Calculated properties

r2SCAN gives ordered Hg0.5Zn0.5S (#160) a lowest zone-center optical phonon frequency (negative if imaginary) of 18.19 1/cm.